amorphous InGaZnO4 (cooled at 270 K/ps), Zn atom (bonded to 4 O; 3.61 Å from the defect) at interstitial H (charge -1; as H on metal; nearest metals Ga at 1.6 Å, Ga at 2.0 Å, In at 2.6 Å, Zn at 3.5 Å and Zn at 3.5 Å) | LAK on r2SCAN geometries (remark: such values missed their lab check; a learned potential made the glass; usually not the lowest form at this charge) | C_Q (e²qQ/h) of ⁶⁷Zn: 14.4 MHz
amorphous mixed oxide of indium, gallium and zinc in the atomic proportions 3:1:2, Zn atom (bonded to 4 O at 1.94 to 2.06 Å), non-defective cell, melt-quench realization 6 | HSE06 on r2SCAN geometries (remark: such values missed their lab check; a learned potential made the glass) | C_Q (e²qQ/h) of ⁶⁷Zn: 13.8 MHz
amorphous In-Zn mixed oxide with a molar In-to-Zn ratio of 1:2, Zn atom (bonded to 4 O; 3.70 Å from the defect) at an O vacancy holding one H (charge +1; as H on metal; the missing O was bonded to 3 In and 1 Zn; nearest metals Zn at 2.1 Å, In at 2.1 Å, In at 2.6 Å, In at 3.1 Å and In at 3.2 Å) | LAK on r2SCAN geometries (remark: such values missed their lab check; a learned potential made the glass) | C_Q (e²qQ/h) of ⁶⁷Zn: 25.5 MHz
amorphous mixed oxide of indium, gallium and zinc in the atomic proportions 1:3:6, Zn atom (neighbours O at 1.96, 2.00 and 2.12 Å; H at 1.57 Å; nearest metal Zn at 2.73 Å; 1.57 Å from the defect) at an O vacancy holding two H (charge 0; as two H on metals; the missing O was bonded to 1 Ga and 3 Zn; nearest metals Zn at 2.0 Å, Zn at 2.1 Å, Ga at 2.6 Å, Zn at 2.8 Å and Zn at 3.3 Å) | LAK on r2SCAN geometries (remark: such values missed their lab check; a learned potential made the glass) | C_Q (e²qQ/h) of ⁶⁷Zn: -32.0 MHz | electric-field-gradient (EFG) asymmetry η: 0.63
amorphous mixed oxide of indium, gallium and zinc in the atomic proportions 1:1:4, Zn atom (bonded to 4 O; 3.31 Å from the defect) at interstitial H (charge +1; as a hydroxyl; nearest metals Zn at 2.5 Å, Zn at 2.5 Å, Zn at 2.6 Å, Zn at 2.7 Å and Ga at 3.2 Å) | r2SCAN (remark: such values missed their lab check; a learned potential made the glass) | C_Q (e²qQ/h) of ⁶⁷Zn: 23.4 MHz | electric-field-gradient (EFG) asymmetry η: 0.75
amorphous mixed oxide of indium, gallium and zinc in the atomic proportions 1:1:2, Zn atom (bonded to 4 O; 3.08 Å from the defect) at an O vacancy (charge +2; the missing O was bonded to 2 Ga and 1 Zn; nearest metals Ga at 2.1 Å, Zn at 2.4 Å, Zn at 3.1 Å, Ga at 3.2 Å and Zn at 3.5 Å) | LAK on r2SCAN geometries (remark: such values missed their lab check; a learned potential made the glass) | C_Q (e²qQ/h) of ⁶⁷Zn: -17.4 MHz
amorphous In-Ga-Zn oxide (In:Ga:Zn = 2:2:1), Zn atom (bonded to 4 O at 1.91 to 1.96 Å), defect-free, quenched sample 6 | r2SCAN (remark: such values missed their lab check; a learned potential made the glass; the sign means little, as η is near 1) | C_Q (e²qQ/h) of ⁶⁷Zn: 5.9 MHz | electric-field-gradient (EFG) asymmetry η: 0.94
amorphous Ga-Zn mixed oxide with a molar Ga-to-Zn ratio of 1:2, Zn atom (bonded to 4 O; 2.49 Å from the defect) at interstitial H (charge +1; as a hydroxyl; nearest metals Zn at 2.3 Å, Zn at 2.4 Å, Ga at 2.5 Å, Zn at 2.5 Å and Zn at 2.6 Å) | LAK on r2SCAN geometries (remark: such values missed their lab check; a learned potential made the glass) | C_Q (e²qQ/h) of ⁶⁷Zn: 21.3 MHz
amorphous mixed oxide of indium, gallium and zinc in the atomic proportions 2:1:1, Zn atom (bonded to 4 O; 2.71 Å from the defect) at interstitial H (charge -1; as H on metal; nearest metals In at 1.8 Å, Ga at 2.6 Å, Zn at 2.7 Å, Zn at 2.7 Å and In at 2.7 Å) | LAK on r2SCAN geometries (remark: such values missed their lab check; a learned potential made the glass; usually not the lowest form at this charge; includes a lasting rearrangement of the glass) | C_Q (e²qQ/h) of ⁶⁷Zn: 18.3 MHz